Calculated properties

According to GGA-PBEsol, Cr2CN (space group R-3m) (no spin) has an electronic density of states near the Fermi level (within about 0.4 eV) of 1.230 states/eV per atom and an energy referenced to the state obtained from a ferromagnetic (FM) initial guess of 79.03 meV per Cr atom. At the r²SCAN level, Cu3Zn2O5 (space group R-3m) shows a calculated VBM–CBM gap of 0.00 eV. At the GGA-PBEsol level, HfWCSi (space group R3m) ((0001)-plane biaxial strain: -3%) shows a lattice constant a of 3.098 Å, a c-axis lattice parameter of 19.74 Å, a ρ_calc of 12.22 g cm⁻³, a mean distance to the closest neighbouring atom of 2.268 Å, a min. W–1NN distance of 2.110 Å and a maximum first-shell bond length around tungsten of 2.110 Å. According to revPBE, ZrVN2 (space group P-6m2) has an electronic density of states near the Fermi level (within about 0.2 eV) of 0.488 states/eV per atom. At the GGA-PBEsol level, ordered Hf0.75Zr0.25O2 (space group P-42m) shows a volume per atom of 10.9 A^3/atom. At the GGA-PBEsol level, ordered Hg0.25Cd0.75S0.5Se0.5 (space group P3m1) shows a ρ_calc of 5.914 g cm⁻³, a mean distance to the closest neighbouring atom of 2.567 Å, a lattice constant a of 4.225 Å, a c-axis lattice parameter of 13.80 Å and a mean Cd-site bond distance (CN = 4) of 2.588 Å. At the LDA level, a two-dimensional crystal of HfSe2 (uniaxial strain of +0.8% in the sheet plane, transverse to the shortest primitive vector) shows an E_strain of 0.514 meV per atom and a uniaxial membrane stress (negative in compression) of 0.575 N/m. According to GGA-PBE, FeCoB (space group Ima2) ((001)-plane biaxial strain: -3%) has a lattice constant a of 4.086 Å, a lattice parameter b of 4.899 Å, a c-axis lattice parameter of 5.174 Å, a ρ_calc of 8.053 g cm⁻³, a mean distance to the closest neighbouring atom of 2.102 Å and a min. Fe–1NN distance of 2.131 Å. At the r²SCAN level, SnWO5 (space group Cc) (under 4 GPa) shows a calculated VBM–CBM gap of 1.82 eV. According to RPBE, InGa2Al2Sb5 (space group Cm) (+1.6% biaxial strain in the (010) plane) (remark: doubtful: the gap is so narrow that the bands may be crossed or inverted) has a calculated minimum direct band gap of 0.086 eV. According to AM05, In3As2Sb (space group Cm) (ordered Cm structure with 44% unlike-atom pairs) has a calculated VBM–CBM gap of 0.00 eV. According to PET-OMAD-S (machine-learned potential), Al3As2Sb (space group P3m1) has a stiffness matrix element C44 of 29.76 GPa, a Poisson's ratio (Voigt–Reuss–Hill average) of 0.272, an empirically estimated Vickers hardness of 4.926 GPa, a longitudinal wave speed cL in a polycrystal of 5.150 km/s, a polycrystalline shear wave velocity of 2.884 km/s and an elastic Debye temperature θD of 327.4 K.